First-principles data

1. C15b MgNi4Y: DFT-r2SCAN interband ε2 (3 eV) 9.3, interband ε2 (5 eV) 9.1
2. MgPd9Te2 (space group P4/mmm): DFT-r2SCAN interband ε2 (3 eV) 12, interband ε2 (5 eV) 5.8
3. NiTh (space group Pnma): DFT-r2SCAN interband ε2 (3 eV) 15, interband ε2 (5 eV) 9.4
4. InPt2Y2 (space group P4/mbm): DFT-r2SCAN interband ε2 (0.5 eV) 65, interband ε2 (0.75 eV) 53, interband ε2 (1 eV) 34, interband ε2 (1.25 eV) 22, interband ε2 (1.5 eV) 17, interband ε2 (2 eV) 17
5. CuMnRhZn (space group I-4m2): DFT-r2SCAN interband ε2 (0.5 eV) 14, interband ε2 (0.75 eV) 40, interband ε2 (1 eV) 45, interband ε2 (1.25 eV) 48, interband ε2 (1.5 eV) 43, interband ε2 (2 eV) 31
6. Ba4Pt (space group Pm-3m): DFT-r2SCAN interband ε2 (3 eV) 4.8, interband ε2 (5 eV) 2.1
7. Al3Ga2Mg (space group C2/m): DFT-r2SCAN interband ε2 (3 eV) 7.6, interband ε2 (5 eV) 1.5
8. AuGa4Rh5 (space group P4/mmm): DFT-r2SCAN interband ε2 (3 eV) 13, interband ε2 (5 eV) 4.9